At the r²SCAN level, Ti4N3SO [Cm] (+1.6% biaxial strain in the (001) plane) shows a near-Fermi-level density of states (DOS, window half-width ≈ 0.2 eV) of 0.416 states/eV per atom, a strain energy per atom of 7.017 meV atom⁻¹ and a mean biaxial stress (tension positive) of 5.998 GPa.